Calculated properties

Y5In2As in No. 38 by DFT (r2SCAN) => RMS Fermi velocity vF,rms 1.50 10⁵ m/s
Sr3Pd2Bi2S in No. 166 by DFT (r2SCAN) => RMS Fermi velocity vF,rms 5.47 10⁵ m/s, intermediate-to-minimum plasma frequency ratio 9.8
TiMnAs in Pnma by DFT (r2SCAN) => RMS Fermi velocity vF,rms 2.73 10⁵ m/s, squared plasma energy (ħω_p)² of the majority spin channel less that of the minority channel -1.3 eV²
SrAg2Sb2 in No. 139 by DFT (r2SCAN) => RMS Fermi velocity vF,rms 8.05 10⁵ m/s, intermediate-to-minimum plasma frequency ratio 3.2
NbGeSb in P4/nmm by DFT (r2SCAN) => RMS Fermi velocity vF,rms 3.88 10⁵ m/s, plasma energy ratio max(ħω_p)/min(ħω_p) 1.11
beta-Mn-type Mo3Al2C by DFT (r2SCAN) => RMS Fermi velocity vF,rms 2.07 10⁵ m/s
TaNiB2 in No. 62 by DFT (r2SCAN) => RMS Fermi velocity vF,rms 4.17 10⁵ m/s
ScCuSn in P63mc by DFT (r2SCAN) => RMS Fermi velocity vF,rms 4.44 10⁵ m/s
FePd2H2 in I4/mmm by DFT (r2SCAN) => RMS Fermi velocity vF,rms 4.33 10⁵ m/s
Ta2CSe2 in No. 166 by DFT (r2SCAN) => RMS Fermi velocity vF,rms 4.57 10⁵ m/s, average in-plane plasma frequency (r2SCAN) 2.29 eV
Fe2PtCu in No. 123 by DFT (r2SCAN) => RMS Fermi velocity vF,rms 6.34 10⁵ m/s
Fe3RuN in No. 221 by DFT (r2SCAN) => RMS Fermi velocity vF,rms 2.72 10⁵ m/s, squared plasma energy (ħω_p)² of the majority spin channel less that of the minority channel 4.8 eV²
PbMo6S8 in No. 148 by DFT (r2SCAN) => RMS Fermi velocity vF,rms 1.47 10⁵ m/s, plasma energy ratio max(ħω_p)/min(ħω_p) 1.26
Zr3Mo3GeP2 in No. 189 by DFT (r2SCAN) => RMS Fermi velocity vF,rms 2.45 10⁵ m/s, plasma energy ratio max(ħω_p)/min(ħω_p) 1.66
Y2Ir in Pbcm by DFT (r2SCAN) => RMS Fermi velocity vF,rms 2.58 10⁵ m/s
CaMnPtGe2 in No. 129 by DFT (r2SCAN) => RMS Fermi velocity vF,rms 5.24 10⁵ m/s